{"formula": "CdZn5O6", "sg": "P3m1", "case": "P atom occupying an O lattice site (P_{O}) (site 4 of 6), 1 out of 18", "xc": "DFT-PBE", "length of lattice vector a [Å]": 3.358, "unit-cell edge length c [Å]": 16.61, "mean dopant–neighbour distance over the 4 closest atoms [Å]": 2.294, "volume change per atom [%]": 3.179}
{"formula": "CaMnSi", "sg": "P4/nmm", "case": "Ge atom occupying a Si lattice site (Ge_{Si}), 1 out of 8", "xc": "DFT-PBE", "length of lattice vector a [Å]": 3.943, "unit-cell edge length c [Å]": 7.737, "mean dopant–neighbour distance over the 4 closest atoms [Å]": 2.484, "volume change per atom [%]": 0.337}
{"formula": "SnSiC2", "sg": "P63mc", "xc": "DFT-PBE", "length of lattice vector a [Å]": 3.342, "unit-cell edge length c [Å]": 11.04}
{"formula": "MnZnPd2", "sg": "Pmmm", "xc": "DFT-PBE", "length of lattice vector a [Å]": 2.947, "unit-cell edge length b [Å]": 3.435, "unit-cell edge length c [Å]": 5.815, "mass per unit volume [g/cm³]": 9.397, "average nearest-neighbour interatomic distance [Å]": 2.685, "minimum nearest-neighbour distance [Å]": 2.680}